Calculated properties

KHgSb (P63/mmc) was studied in r2SCAN+rVV10, where its average 400–700 nm optical absorption per particle volume for a small spherical nanoparticle in water equals 9.1 μm² per μm³. NaPtSb (No. 216) (wavelength: 633, thickness: 10) was studied in PBEsol, where its average 400–700 nm optical absorption per particle volume for a small spherical nanoparticle in water equals 42.0 μm² per μm³, its average 700–1350 nm optical absorption per particle volume for a small spherical nanoparticle in water equals 3.4 μm² per μm³ and its average interband ε_2 from 800 to 2500 nm equals 21.7. AuSn3Sb6 (No. 166) (wavelength: 633, thickness: 10) was studied in PBEsol, where its average 400–700 nm optical absorption per particle volume for a small spherical nanoparticle in water equals 4.3 μm² per μm³, its average 700–1350 nm optical absorption per particle volume for a small spherical nanoparticle in water equals 1.0 μm² per μm³ and its average interband ε_2 from 800 to 2500 nm equals 80.7. Within r2SCAN+rVV10, PdTe5Se3 (P3m1) is found to have an average 400–700 nm optical absorption per particle volume for a small spherical nanoparticle in water of 9.6 μm² per μm³. beta-Ag2Te (No. 14) was studied in r2SCAN, where its average 400–700 nm optical absorption per particle volume for a small spherical nanoparticle in water equals 8.6 μm² per μm³. Within PBEsol, ordered Mg0.25Cd0.75Ag (No. 166) (wavelength: 633, thickness: 10) is found to have an average 400–700 nm optical absorption per particle volume for a small spherical nanoparticle in water of 12.7 μm² per μm³, an average 700–1350 nm optical absorption per particle volume for a small spherical nanoparticle in water of 2.6 μm² per μm³ and an average interband ε_2 from 800 to 2500 nm of 24.5. UScC2 (R-3m) (wavelength: 633, thickness: 10) was studied in PBEsol, where its average 400–700 nm optical absorption per particle volume for a small spherical nanoparticle in water equals 12.2 μm² per μm³, its average 700–1350 nm optical absorption per particle volume for a small spherical nanoparticle in water equals 5.8 μm² per μm³ and its average interband ε_2 from 800 to 2500 nm equals 17.6.